GGA-PBEsol gives a (110)-oriented slab of RhCu₄Al₅ (about 9 Å thick ({310} on the underlying cubic axes), with Ag for the outermost Cu) a calculated band gap Eg of 0.00 eV.